Calculated properties

transition-state theory on rev-vdW-DF2//r2SCAN+rVV10 predicts that (1-ethyl-1,4-cyclohexadiene)(ethylbenzene)ruthenium adsorbed on a full inhibitor layer of butanethiol (bound by BuSH → C4H9S* + ½ H2; 5.6 per nm²) on bare TiN(100) (1.78 nm² cell, gas at 10 Pa) (remark: not checked against measurements; the reference layer relaxed to a lower form; with estimated vibrations) has a lg θeq for molecular adsorption at 250 °C, with no reactions considered of -11.5. transition-state theory on rev-vdW-DF2//r2SCAN+rVV10 gives TaCl5 adsorbed on a full inhibitor layer of (dimethylamino)trimethylsilane (bound by SiMe3(NMe2) + H* → SiC3H9* + C2H7N; 2.8 per nm²) on a-SiO2 slab with 4.1 surface OH per nm² (1.45 nm² periodic slab, gas held at 10 Pa) (remark: not checked against measurements; one patch of a glass that a learned potential made; the slab has a lower form; with estimated vibrations) a lg θeq for molecular adsorption at 400 °C, with no reactions considered of -10.2. transition-state theory on r2SCAN+rVV10 predicts that trimethoxy(propyl)silane adsorbed on AlN(0001) with 0.75 ML NH2 + 0.25 ML NH3 on the surface Al atoms (1.00 nm² periodic slab, gas held at 10 Pa) (remark: not checked against measurements; the polar slab has an unscreened field) has a lg θeq for molecular adsorption at 250 °C, with no reactions considered of -7.0. transition-state theory on rev-vdW-DF2//r2SCAN+rVV10 gives TiCl4 adsorbed on W (110), bare (1.13 nm² periodic slab, gas held at 10 Pa) (remark: this method missed its lab check on desorption) a lg θeq for molecular adsorption at 250 °C, with no reactions considered of 0.0. transition-state theory on ωB97M-V//r2SCAN+rVV10 predicts that bis(cyclopentadienyl)dimethylhafnium adsorbed on a full inhibitor layer of bis(dimethylamino)dimethylsilane (bound by SiMe2(NMe2)2 + H* → SiC4H12N* + C2H7N; 1.7 per nm²), less one molecule per cell, on a-HfO2 slab with 6.7 surface OH per nm² (1.19 nm² periodic slab, gas held at 10 Pa) (remark: not checked against measurements; one patch of a glass that a learned potential made; with estimated vibrations) has a lg θeq for molecular adsorption at 250 °C, with no reactions considered of -2.2. transition-state theory on optB88-vdW//r2SCAN+rVV10 predicts that methoxo(methyl)bis(methylcyclopentadienyl)hafnium adsorbed on a full inhibitor layer of pyridine (bound by pyridine → C5H4N* + ½ H2; 4.7 per nm²) on Cu (111), bare (1.48 nm² periodic slab, gas held at 10 Pa) (remark: not checked against measurements; with estimated vibrations) has a lg θeq for molecular adsorption at 250 °C, with no reactions considered of -7.3. transition-state theory on r2SCAN+rVV10 predicts that tris(acetylacetonato)ruthenium adsorbed on a-Si3N4 surface bearing 4.3 NH2 groups and 4.3 NH groups per nm² (2.33 nm² periodic slab, gas held at 10 Pa) (remark: not checked against measurements; one patch of a glass that a learned potential made; the slab has a lower form) has a lg θeq for molecular adsorption at 250 °C, with no reactions considered of -5.9. transition-state theory on rev-vdW-DF2//r2SCAN+rVV10 predicts that Mo(CO)6 adsorbed on a full inhibitor layer of 1-octanethiol (bound by OctSH → C8H17S* + ½ H2; 5.9 per nm²), less one molecule per cell, on Mo (110), bare (1.54 nm² periodic slab, gas held at 10 Pa) (remark: not checked against measurements; the reference layer relaxed to a lower form; with estimated vibrations) has a lg θeq for molecular adsorption at 250 °C, with no reactions considered of -11.0. transition-state theory on optB88-vdW//r2SCAN+rVV10 predicts that WF6 adsorbed on Ru (0001), bare (1.01 nm² periodic slab, gas held at 10 Pa) (remark: not checked against measurements) has a lg θeq for molecular adsorption at 250 °C, with no reactions considered of -6.6. transition-state theory on optB88-vdW//r2SCAN+rVV10 gives (benzene)(1,3-cyclohexadiene)ruthenium adsorbed on a-TiO2 slab with 4.1 surface OH per nm² (1.46 nm² periodic slab, gas held at 10 Pa) (remark: not checked against measurements; one patch of a glass that a learned potential made) a lg θeq for molecular adsorption at 250 °C, with no reactions considered of -2.6. transition-state theory on HSE06-D3(BJ)//r2SCAN+rVV10 gives H2 adsorbed on a full inhibitor layer of methanethiol (bound by MeSH + OH* → CH3S* + H2O; 4.5 per nm²) on a-Al2O3 slab with 7.2 surface OH per nm² (1.11 nm² periodic slab, gas held at 10 Pa) (remark: r2SCAN+rVV10 missed its lab check on layers' densities and losses; one patch of a glass that a learned potential made; the slab has a lower form) a lg θeq for molecular adsorption at 250 °C, with no reactions considered of -7.4. transition-state theory on ωB97M-V//r2SCAN+rVV10 predicts that H2 adsorbed on a full inhibitor layer of acetic acid (bound by AcOH + OH* → C2H3O2* + H2O; 4.5 per nm²) on hydroxylated m-ZrO2(-111) with 4.5 × 10¹⁴ bridging OH/cm² (1.33 nm² periodic slab, gas held at 10 Pa) (remark: r2SCAN+rVV10 missed its lab check on layers' densities and losses) has a lg θeq for molecular adsorption at 250 °C, with no reactions considered of -7.3.